Q: What does DFT-PBEsol give for a 3-atom Re cluster on bare β-Si3N4(0001) (lowest form found, unreacted with the surface) (remark: the same calculation in r2SCAN+rVV10 missed its lab check; the surface is metastable, as it has a lower form)?
A: The energy per atom to break the cluster up completely into isolated adatoms on the surface is 0.96 eV, the E<sub>form</sub> per atom (vs. bulk metal) is 1.49 eV and the E<sub>b</sub>/n relative to isolated gas-phase atoms (positive = bound) is 7.30 eV.

Q: What does r2SCAN+rVV10//rev-vdW-DF2 give for c-CCCH<sub>2</sub>CHCCCHCH/Ir(100) (remark: the same calculation in rev-vdW-DF2 missed its lab check)?
A: The ΔE<sub>form</sub> (ref. CH<sub>4</sub>(g) and H<sub>2</sub>(g)) is 8.19 eV.

Q: What does ωB97M-V/SMD//B3LYP-D4 give for the aqueous cleavage of the Ge-O bond of Ge(GeH3)2(OH)-OGeH3 (a cluster model of germanium's native oxide) by acid hydrolysis with H3O⁺ (3 added explicit waters, c(etchant) = 1 mol/L, along the associative path) (remark: this method missed its lab check)?
A: The ΔE<sub>elec</sub> of the reactant complex vs. separated reactants is -58.4 kJ mol⁻¹, the E<sub>el</sub>(TS1, Ge-O formation) − E<sub>el</sub>(separated reactants) is -40.6 kJ mol⁻¹, the ΔE<sub>elec</sub> of the intermediate (adduct) vs. separated reactants is -49.6 kJ mol⁻¹, the electronic energy of TS2 (Ge-O bond cleavage and H transfer) relative to the separated reactants is -30.0 kJ mol⁻¹ and the product complex (PC) electronic energy relative to infinitely separated reactants is -53.8 kJ mol⁻¹.

Task: estimate the DFT-r2SCAN result for a Ga atom (with a share of the trapped electrons; neighbours O at 1.91, 1.91 and 1.94 Å; nearest metal Ga at 2.49 Å; 1.78 Å from the defect) at an O vacancy holding one H (charge -1; as H on metal; the missing O was bonded to 2 Ga and 1 Zn; nearest metals Ga at 1.2 Å, Ga at 1.8 Å, Zn at 2.1 Å, Ga at 3.4 Å and Ga at 3.7 Å) in amorphous Ga-Zn oxide (Ga:Zn = 1:1) (remark: not checked against measurements; a learned potential made the glass; metals trap two of the electrons; without the cell's charged background, about 0.2 eV higher per unit of positive charge; with the core hole its sign may differ).
Answer: initial-state Ga 1s core-level binding energy shift relative to the Ga average in the defect-free film 0.11 eV and initial-state Ga 1s core-level binding energy shift relative to the same atom in the defect-free structure -0.10 eV

Task: estimate the RPBE//rev-vdW-DF2 result for the reaction AlCl3* → AlCl2* + Cl* on Al-terminated θ-CuAl2(001) precovered with 2.2 acac per nm² (1.83 nm² cell, acac: acetylacetonate) (remark: the saddle has no imaginary mode on a rigid slab; the surface itself rearranges; counts from the reactant's rearranged layer; the top may be too high, as its layer is in a higher form than the reactant's).
Answer: transition-state energy relative to the gas-phase reactant 0.04 eV

Q: What does HSE06-D3(BJ)//r2SCAN+rVV10 give for the etch step (*Si)SiBr3 + Br(g) → *Si• + SiBr4(g) (Br• breaking the last Si-Si back bond; once the site has reacted with 2 HBr) on Si(100)(2×1)-H, one H atop each dimer atom (1.18 nm² surface cell) (remark: not checked against measurements; without the halogen atom's spin-orbit coupling)?
A: The E<sub>ads</sub> before reaction (negative = bound) is -0.40 eV and the ΔE<sub>rxn</sub> (separated reactants → separated products) is -1.22 eV.

Q: What does PBEsol on r2SCAN geometries give for Pd at an Ru site in a-Ru<sub>70</sub>Ta<sub>30</sub> (mean value over the sites sampled) (remark: not checked against measurements; a learned potential made the glass; sites were chosen for an easy hop of the host's atom)?
A: The solute–vacancy binding energy for an adjacent Ru vacancy (positive = attraction) is 0.16 eV and the vacancy-mediated migration barrier into an adjacent Ru vacancy is 0.24 eV.

Q: What does DFT-HSE06 give for a complex of antisite Ga on the As sublattice and an As monovacancy (Ga<sub>As</sub>–V<sub>As</sub>) in gallium arsenide (charge +2, spin 1/2, about Cs symmetry, nucleus: Ga with 3 As at 2.43 to 2.47 Å and 1 Ga at 2.46 Å, 2.46 Å from the atom with the most spin, mean of 2 alike) (remark: probably depends on the cell's size; the isotropic part lacks core polarization)?
A: The gallium-69 hyperfine parameter along the principal axis of weakest coupling is 227 MHz, the ⁶⁹Ga A-tensor eigenvalue of intermediate magnitude is 231 MHz and the ⁶⁹Ga A-tensor eigenvalue of largest magnitude is 362 MHz.

Q: What does optB88-vdW//rev-vdW-DF2 give for SiI<sub>3</sub>OCH<sub>3</sub>* → SiI<sub>2</sub>OCH<sub>3</sub>* + I* on Si-terminated ZrSi<sub>2</sub>(021) (c < a < b) (remark: not checked against measurements)?
A: The ΔE<sub>r</sub> (each adsorbed species calculated separately) is -1.95 eV.

Task: estimate the r2SCAN+rVV10//rev-vdW-DF2 result for the reaction Ni(Me-amd)2* → Ni(Me-amd)* + Me-amd* on Al/Ni-terminated NiAl(110) precovered with 2.4 Me-amd per nm² (1.64 nm² cell, Me-amd: N,N'-dimethylacetamidinate) (remark: the same calculation in rev-vdW-DF2 missed its lab check on clean surfaces' barriers; an adsorbed state may be short-lived; the barrier may be far too high, as the path may not begin at the reactant's lowest pose; the saddle has no imaginary mode on a rigid slab).
Answer: activation barrier relative to the adsorbed reactant 0.66 eV

Task: estimate the HSE06 on r2SCAN geometries result for an O atom (bonded to 4 In; 3.92 Å from the defect) at an O vacancy holding one H (charge +1; as H on metal; the missing O was bonded to 4 In; nearest metals In at 2.0 Å, In at 2.3 Å, In at 2.4 Å, In at 2.8 Å and In at 4.0 Å) in glassy In<sub>2</sub>O<sub>3</sub> (remark: such values missed their lab check; a learned potential made the glass).
Answer: oxygen-17 quadrupolar coupling C_Q -4.49 MHz

Q: What does r2SCAN with HSE06 band edges give for substitutional vanadium on the Al site in ordered Sc<sub>0.125</sub>Al<sub>0.875</sub>N in No. 8 (ordered alloy, Wyckoff position 2a, neighbors: 4 N, mean distance 1.91 Å, optimal growth conditions for incorporation on this site, element-referenced chemical potentials V: -0.57 eV, Al: -1.12 eV) (remark: the host itself is unstable; the chemical potentials are unsure; not checked against measurements)?
A: The defect formation energy at the valence band maximum (q = +2) is -3.37 eV, the defect formation energy at the valence band maximum (q = +1) is -1.55 eV, the defect formation energy at the valence band maximum (q = 0) is 1.21 eV, the defect formation energy at the valence band maximum (q = -1) is 5.55 eV, the defect formation energy at the valence band maximum (q = -2) is 10.70 eV and the formation energy with the Fermi level at midgap is 1.12 eV.

Task: estimate the optB88-vdW//rev-vdW-DF2 result for the reaction Al(MeCp)(CH3)2* → Al(MeCp)(CH3)* + CH3* on Al-terminated D023-ZrAl3(110) (remark: this method puts whole depositions too far uphill).
Answer: ΔE<sub>r</sub> (each adsorbed species calculated separately) -0.11 eV

Q: What does r2SCAN-D4/SMD//B3LYP-D4 give for the Si–Si bond-breaking reaction between HF and the silicon model molecule SiH<sub>3</sub>-SiH<sub>3</sub> in H2O solution (2 added explicit waters, c(etchant) = 1 mol/L, along the associative path) (remark: this method missed its lab check)?
A: The Δ‡G at 25 °C (greatest increase from the reactants or any preceding local minimum) is 109.6 kJ mol⁻¹ and the common logarithm of the transition-state theory (TST) rate per bond per second in 1 molar etchant at 25 °C is -6.4.

Q: What does rev-vdW-DF2 give for a 6-atom Zn cluster on a free monolayer of MoS2, with one top S in 16 missing (unreacted with the surface) (remark: the same calculation in r2SCAN+rVV10 missed its lab check; only one of the forms has an atom in the vacancy; a larger cell may hold a lower, longer shape)?
A: The energy of the non-flat (heaped or upright) geometry referenced to the flat-lying geometry is -0.73 eV.

Q: What does a mean-field microkinetic model on r2SCAN+rVV10//rev-vdW-DF2 (worse than guessing on published processes) give for thermal ALD of NiSi on Ni/Si-terminated NiSi(010) (axes b < a < c) from NiCp(NO), then SiHCl3, then H2 (doses: 10 Pa for 2 s then 100 Pa for 10 s then 100 Pa for 10 s, with 5 s purges) (remark: this model missed its lab check; growth from the precursor alone may be false; the model has no sink for the precursor's carbon, so any that stays limits growth; some by-products' volatility is assumed; saturation is unsure, as dense layers rebuild the surface; no growth of NiSi, with solid SiO2 favoured; that may be false, as this functional puts deposition too far uphill)?
A: The net areal density of Ni atoms added per cycle at 300 °C is 0.030 atoms/nm², the net areal density of Si atoms added per cycle at 300 °C is 0.017 atoms/nm², the net areal density of Ni atoms added per cycle at 400 °C is 0.077 atoms/nm² and the net areal density of Si atoms added per cycle at 400 °C is 0.038 atoms/nm².

Task: estimate the rev-vdW-DF2 result for O penetration into W(110) (O coverage 10.5 nm⁻² (6 per cell), least strongly bound atom, lowest-energy adsorption site → lowest-energy subsurface site (depth ≤ 2.15 Å), others stay on the surface) (remark: not checked against measurements; rough, as the saddle is mainly a motion of other atoms; the saddle leads to a state with another adatom moved).
Answer: change in the energy barrier on including zero-point energy 0 eV and attempt frequency ν<sub>0</sub> (T = 300 °C) 5.2e+12 s⁻¹

Task: estimate the transition-state theory on r2SCAN+rVV10 result for the reaction O-TaCl2(OH)2* + H2O → O-TaCl(OH)3* + HCl (co-reactant's ligand exchange; following O-H* + TaCl5 → O-TaCl4* + HCl and then O-TaCl4* + H2O → O-TaCl3(OH)* + HCl and then O-TaCl3(OH)* + H2O → O-TaCl2(OH)2* + HCl; the grafted Ta is bonded to one O and one OH of the surface) on α-cristobalite SiO<sub>2</sub>(101) slab with 4.9 single Si–OH groups per square nanometer of surface (1.63 nm² supercell) (remark: this method missed its lab check on barriers; the products lie above the transition state; the saddle may be that of another motion).
Answer: log10 of the barrier-crossing rate in s⁻¹ per vacant site from the gas phase at 100 °C and 1 Torr 1.9, log10 of the barrier-crossing rate in s⁻¹ per vacant site from the gas phase at 200 °C and 1 Torr 2.0, log10 of the barrier-crossing rate in s⁻¹ per vacant site from the gas phase at 300 °C and 1 Torr 2.0, log10 of the barrier-crossing rate in s⁻¹ per vacant site from the gas phase at 400 °C and 1 Torr 2.0, base-10 logarithm of the forward reaction rate constant (s⁻¹) from the adsorbed complex at 100 °C 2.2 and base-10 logarithm of the forward reaction rate constant (s⁻¹) from the adsorbed complex at 200 °C 4.5

Q: What does r2SCAN on r2SCAN+rVV10 geometries give for 2H-WS<sub>2</sub> (P63/mmc) substitutionally doped with antimony to 7.7×10²⁰ cm⁻³ (2.08% of the sulfur sites) (bulk layered material, ordered neutral dopants, lattice constants fixed at pristine r2SCAN+rVV10 values, SOC neglected) (remark: not checked against measurements)?
A: The Fermi energy measured down from the top of the valence band in the dopant-free host with as many holes and a uniform neutralizing background is 0.423 eV.

Task: estimate the r2SCAN+rVV10 result for the band of the symmetric Zn-C stretch of CH3 bonded to two Zn (one mode per cell) at the reacting site after the step AlMe2* → AlMe* + Me* (earlier: AlMe3 monomer dissociates at its bond to Me) on clean amorphous InGaZnO<sub>4</sub> surface (cell area 1.2 nm²) (remark: one small patch, and a learned potential made the glass; the product may have lower forms).
Answer: average length of the bonds undergoing the stretching vibration 2.067 Å and Cartesian IFC between the bonded atoms in the bond direction 5.4 eV/Å²

Q: What does optB88-vdW//rev-vdW-DF2 give for (CH<sub>3</sub>)<sub>3</sub>CNH<sub>2</sub>(ads) on CH<sub>2</sub>CHCH<sub>2</sub>-precovered Rh(111) with a CH<sub>2</sub>CHCH<sub>2</sub> areal density of 3.0 × 10^14 cm⁻² (surface cell area 1.01 nm²) (remark: the same calculation in rev-vdW-DF2 missed its lab check on clean surfaces; the layer rearranges into a higher form than its reference, and a lower one may exist)?
A: The chemisorption or physisorption energy (negative if bound) is -0.78 eV and the adsorption energy relative to that on the clean surface (positive = destabilized) is 0.73 eV.

Q: What does r2SCAN-D4/SMD//B3LYP-D4 with no outer waters and a literature proton hydration energy give for the formation of neutral [Bi(C<sub>2</sub>H<sub>5</sub>O<sub>7</sub>P<sub>2</sub>)(H<sub>2</sub>O)<sub>4</sub>] from [Bi(C<sub>2</sub>H<sub>6</sub>O<sub>7</sub>P<sub>2</sub>)(H<sub>2</sub>O)<sub>6</sub>]⁺ in aqueous solution with release of H⁺ and 2 H<sub>2</sub>O (ligand, in any protonation state: 1-hydroxyethane-1,1-diphosphonate) (remark: the same calculation in ωB97M-V/SMD missed its lab check; the method's mean absolute error on like measurements is 4.0 log units)?
A: The pK_a at 25 °C is 0.0.

Q: What does r2SCAN-D4//ωB97X-D3(BJ) give for the gas-phase dissociation NbF5(PMe3) → NbF5 + PMe3 (remark: not checked against measurements)?
A: The ΔE<sub>diss</sub>(0 K) is 1.15 eV.

Q: What does r2SCAN+rVV10 give for a Hf atom (bonded to 10 C and 2 Cl, and to 2 Co of the surface) of intact adsorbed HfCp2Cl2 on bare Co(0001) (coverage 1.19 per nm²)?
A: The length of the shortest hafnium–carbon bond is 2.49 Å, the longest Hf–C bond length is 2.55 Å, the length of the shortest hafnium–chlorine bond is 2.65 Å, the longest Hf–Cl bond length is 2.68 Å, the shortest adsorbate–surface Hf–Co distance is 3.04 Å and the longest Hf–Co bond length to the surface is 3.07 Å.